Crystal, System, Theory, Remark, Result
gas-phase oxidative addition Rh(C2H4)(acac) + H2O → RhH(C2H4)(acac)(OH), acac: acetylacetonate, PW6B95-D3(BJ)//ωB97X-D3(BJ), "the same calculation in ωB97M-V missed its lab check on transition metals' reaction enthalpies; a species has a lower, rearranged form", reaction enthalpy at 298 K -19.5 kJ/mol
gas-phase reaction MoCpMe(CO)3 + NH3 → MoMe(NH2)(CO)3 + CpH, -, CCSD(T)//PBE0-D3(BJ), not checked against measurements, reaction enthalpy at 298 K 220.1 kJ/mol
gas-phase reaction CH3NHCCH → CHCNH + CH3, -, r2SCAN-D4//PBE0-D3(BJ), -, reaction enthalpy at 298 K 233.9 kJ/mol
gas-phase reaction Rh(EtCp)(chd) → Rh(cyclo[CH2CHCHCHCHCH]) + cyclo[C(CH2CH3)CHCH2CHCH], "chd: 1,3-cyclohexadiene", ωB97M-V//PBE0-D3(BJ), not checked against measurements; a ground state's spin is unsure, reaction enthalpy at 298 K 344.6 kJ/mol
gas-phase reaction AlH(CH3)I → AlI + CH4, -, optB88-vdW//PBE0-D3(BJ), not checked against measurements, reaction enthalpy at 298 K 48.7 kJ/mol
gas-phase reaction Hf(CH3O)3Cp + Si(NH2)4 → Hf(CH3O)3(NH2) + Si(NH2)3(cyclo[CHCHCHCHCH]), second reactant: a molecular model of an amino group; surface modeled: silicon nitride, ωB97M-V//ωB97X-D3(BJ), not checked against measurements, reaction enthalpy at 298 K 129.4 kJ/mol; Gibbs energy of reaction at 100 °C and 1 bar 110.2 kJ/mol; Gibbs energy of reaction at 200 °C and 1 bar 105.7 kJ/mol; Gibbs energy of reaction at 300 °C and 1 bar 101.3 kJ/mol; Gibbs energy of reaction at 400 °C and 1 bar 96.9 kJ/mol
protonolysis reaction SiH(CH₃)₃(g) + HCOOH(g) → SiH(CH₃)₂(OCHO)(g) + CH₄(g), -, r2SCAN-D4//ωB97X-D3(BJ), -, reaction enthalpy at 298 K -103.8 kJ/mol
gas-phase reaction Hf(N(CH3)2)3Cp + Si(OH)(NH2)3 → Hf(OSi(NH2)3)(N(CH3)2)3 + CpH, second reactant: a molecular model of a silanol on nitride; surface modeled: silicon nitride, r2SCAN-D4//ωB97X-D3(BJ), "not checked against measurements; the new group bends back onto the metal, which a surface may not allow", reaction enthalpy at 298 K -15.3 kJ/mol
gas-phase ligand exchange SiH2Cl2 + Al(N(CH3)2)3 → SiH2ClN(CH3)2 + Al(N(CH3)2)2Cl, -, ωB97M-V//ωB97X-D3(BJ), not checked against measurements, reaction enthalpy at 298 K -61.0 kJ/mol; Gibbs energy of reaction at 100 °C and 1 bar -68.8 kJ/mol; Gibbs energy of reaction at 200 °C and 1 bar -70.6 kJ/mol; Gibbs energy of reaction at 300 °C and 1 bar -72.4 kJ/mol; Gibbs energy of reaction at 400 °C and 1 bar -74.1 kJ/mol
gas-phase reaction InCl2(NEtMe) → InCl2(NHMe) + C2H4, -, PBE0-D3(BJ), not checked against measurements, reaction enthalpy at 298 K 95.2 kJ/mol; reaction entropy at 298 K and 1 bar 169 J/(mol K)
gas-phase reaction Be(OiPr)2 → Be(OH)(OiPr) + propene, -, PBE0-D3(BJ), not checked against measurements, reaction enthalpy at 298 K 65.8 kJ/mol; reaction entropy at 298 K and 1 bar 180 J/(mol K)
gas-phase reaction SiH3(NEt2) + HF → SiH3F + HNEt2, -, ωB97M-V//PBE0-D3(BJ), not checked against measurements, reaction enthalpy at 298 K -83.2 kJ/mol; Gibbs energy of reaction at 298 K and 1 bar -86 kJ/mol; Gibbs energy of reaction at 500 K and 1 bar -89 kJ/mol; Gibbs energy of reaction at 700 K and 1 bar -91 kJ/mol
gas-phase reaction InH2(NH2) → InH + NH3, -, r2SCAN-D4//PBE0-D3(BJ), not checked against measurements, reaction enthalpy at 298 K 32.8 kJ/mol
the gas-phase oxidative addition MoI4 + SiH4 → MoH(SiH3)I4, -, ωB97M-V//ωB97X-D3(BJ), "this method missed its lab check on transition metals' reaction enthalpies; a species has a lower, rearranged form", reaction enthalpy at 298 K 157.3 kJ/mol; Gibbs energy of reaction at 100 °C and 1 bar 209.9 kJ/mol; Gibbs energy of reaction at 200 °C and 1 bar 223.6 kJ/mol; Gibbs energy of reaction at 300 °C and 1 bar 237.0 kJ/mol; Gibbs energy of reaction at 400 °C and 1 bar 250.1 kJ/mol
gas-phase reaction cyclo[C(CH3)CH2CH2CH2CH] → cyclo[C(CH3)CHCH2CHCH] + H2, -, ωB97M-V//PBE0-D3(BJ), not checked against measurements, reaction enthalpy at 298 K 106.2 kJ/mol
the gas-phase reaction Nb(N(CH3)2)5 → Nb(N(CH3)2)4 + N(CH3)2, -, ωB97M-V//PBE0-D3(BJ), not checked against measurements, reaction enthalpy at 298 K 206.7 kJ/mol